Simulation summary

- (0001) face of ruthenium with 25% of its hcp hollows filled by oxygen in a 2×2 superstructure, C atom (bonded to H, 2 C and Ru; C-C 1.42 to 1.51 Å, C-Ru 2.21 Å; one of 3 alike) of intact adsorbed (benzene)(1,3-cyclohexadiene)ruthenium, surface concentration Γ = 0.99 nm⁻²: PBEsol ΔSCF on r2SCAN+rVV10 geometries (remark: not checked against measurements; the hole is probably overscreened in this small cell) core-level C 1s binding-energy shift (relative to C bonded to H, 2 C and Ru in gaseous Ru(C6H6)(chd), 1.43, 1.52 and 2.16 Å from its heavy neighbours, after adding the adsorbate-free surface's work function) 0.01 eV
- orthorhombic Ni2Si(102) [Pnma], outer planes as cut: Ni/Ni2/Ni/Ni at depths of 0.0/0.5/0.7/0.8 Å, axes: 5.0 × 3.7 × 7.0 Å: rev-vdW-DF2 (remark: not checked against measurements) surface energy (at mid-range chemical potentials) 2.76 J/m², surface energy (Si-poor limit) 2.54 J/m², surface energy (Si-rich limit) 2.99 J/m²
- self-supporting (112)-cut sheet of tetragonal anatase (I41/amd) TiO2 made up of 3 layers of cations, clean surface: r2SCAN+rVV10 (remark: not checked against measurements) surface stress along the cell's 5.34 Å edge (positive if tensile) -1.35 N/m, surface stress perpendicular to the cell's 5.34 Å edge (positive if tensile) -0.13 N/m, magnitude of the shear surface stress along the cell's 5.34 Å edge 0.00 N/m
- TaN [P-6m2], WC-type structure, in biaxial tension in (10-10), equal strains in the plane, free along its normal: DFT-r2SCAN biaxial modulus (at small strain) 822 GPa
- 5-layer MoS2 with AbA BaB AcA CbC BcB stacking, bottom-up stacking notation, uppercase anions: r2SCAN+rVV10 (remark: not checked against measurements) valence band maximum relative to the vacuum above (at Γ) -5.562 eV, share of the valence band maximum on layer 1 from the bottom 1 %, share of the valence band maximum on layer 2 from the bottom 12 %, share of the valence band maximum on layer 3 from the bottom 35 %, share of the valence band maximum on layer 4 from the bottom 41 %, share of the valence band maximum on layer 5 from the bottom 11 %
- bare amorphous InGaZnO4, surface Zn atom (bonded to 3 O, and to C of the adsorbate; 0.9 Å below the adsorbate-free surface's top heavy atom) beside intact adsorbed GaEt3, coverage 0.86 per nm²: PBEsol ΔSCF on r2SCAN+rVV10 geometries (remark: its lab check passed, but had no case like this; one small patch, and a learned potential made the glass; partly dissociated, with a bond stretched by over 18%; at best metastable, as a reacted form is lower) core-level Zn 2p3/2 binding-energy shift (relative to the substrate's own line) 0.51 eV
- the aqueous cleavage of the Si-Br bond of Si(SiH3)3-Br (a cluster model of silicon after a halogen's etch) by water, 3 further explicit waters, in pure water, associative path: ωB97M-V/C-PCM//B3LYP-D4 (remark: this method missed its lab check; rough, as its top isn't a saddle) Gibbs energy barrier at 25 °C (largest rise from the reactants or any minimum reached first) 27.6 kJ/mol, log10 of the Eyring rate per bond in s⁻¹ (25 °C, in pure water) 8.0
- α-cristobalite SiO2(101) with 4.9 single silanols per nm², band of the symmetric C-H stretch of CH3 bonded to N (2 modes per cell) at the reacting site after the step O-H* + SiMe2(NMe2)2 → O-SiMe2(NMe2)* + HNMe2, 1.6 nm² cell: rev-vdW-DF2 (remark: the product may have lower forms) mean length of the stretching bonds 1.107 Å
- gas-phase reaction ZnCl(NHMe) → ZnHCl + HN=CH2: r2SCAN-D4//PBE0-D3(BJ) (remark: not checked against measurements) activation enthalpy at 298 K (one step) 170.6 kJ/mol
- step in which adsorbed CHCHC(CHC)CHCH and adsorbed O react to give adsorbed CHCHC(CHC)CHC and adsorbed OH on Ni(111): harmonic transition-state theory on RPBE//rev-vdW-DF2 log10 of the forward rate constant in s⁻¹ (200 °C, per site at unit coverages) -0.8, log10 of the forward rate constant in s⁻¹ (300 °C, per site at unit coverages) 1.7, log10 of the forward rate constant in s⁻¹ (400 °C, per site at unit coverages) 3.4, log10 of the backward rate constant in s⁻¹ (300 °C, per site at unit coverages) 3.2
- gas-phase reaction BHI2 → BHI + I: a collision-limit estimate on PBE0-D3(BJ) (remark: not checked against measurements) log10 of an upper bound on the high-pressure rate constant in s⁻¹ (200 °C) -20.9, log10 of an upper bound on the high-pressure rate constant in s⁻¹ (300 °C) -14.3, log10 of an upper bound on the high-pressure rate constant in s⁻¹ (400 °C) -9.8
- the gas-phase reaction Sr(Me-amd)2 + H2O → Sr(OH)(Me-amd) + HMe-amd, Me-amd: N,N'-dimethylacetamidinato: ωB97M-V//PBE0-D3(BJ) (remark: not checked against measurements) reaction enthalpy at 298 K 32.0 kJ/mol, Gibbs energy of reaction at 298 K and 1 bar 18 kJ/mol, Gibbs energy of reaction at 500 K and 1 bar 7 kJ/mol, Gibbs energy of reaction at 700 K and 1 bar -4 kJ/mol
- gaseous RuBr2(CO)4, name: dibromotetracarbonylruthenium: ωB97M-V//ωB97X-D3(BJ) (remark: not checked against measurements) vertical ionization energy 9.19 eV, adiabatic ionization energy 8.62 eV, vertical electron affinity 0.78 eV, adiabatic electron affinity (the anion is in loosely held pieces) 1.69 eV, anion vertical detachment energy (the anion is in loosely held pieces) 3.22 eV
- second reaction intermediate for cleavage of the Si–N bond in Si(OH)3-N(SiH3)2 (silicon nitride cluster model) by H2PO4⁻ in aqueous solution, 3 further explicit waters, etchant at 1 mol/L, associative path; at this point: adduct: ωB97M-V/SMD//B3LYP-D4 Si-N Wiberg bond order (bond to the leaving group) 0.33, intrinsic atomic orbital charge on the central Si 1.85 e, intrinsic atomic orbital charge on the leaving N -1.11 e
- H-transfer step from adsorbed Rh(CH2CHCH2)2 to the Rh(111) surface, Rh(CH2CHCH2)2* → Rh(CH2CHCH2)(CH2CHCH)* + H*: rev-vdW-DF2 (remark: this method puts whole depositions too far uphill) reaction energy (each species adsorbed separately) -0.50 eV
- Al substituting for Cu at the coincidence interface of Al-terminated θ-CuAl2(001) with O-terminated α-quartz SiO2(0001), antisite areal density 1/1.08 nm⁻², 3:5 coincidence-site supercell, twisted by 15°, with 3.5% and -0.4% strain on SiO2: DFT-r2SCAN (remark: not checked against measurements; an idealized interface, with no sites tried inside the SiO2; the partner has distorted; the conductor would break within itself first; the fracture surfaces are metastable; the bare oxygen-rich face may have a lower form) free-surface segregation energy from a substitutional site in bulk CuAl2 (negative if bound) (antisite atom on the CuAl2 fracture surface) -0.09 eV